LiNbO3-type SnZnO3 / r²SCAN / average total dielectric constant (electronic + ionic): 15.2 / average polar optical phonon energy ħω_po: 63 meV / mean energy of the phonon modes ⟨Eph⟩: 43 meV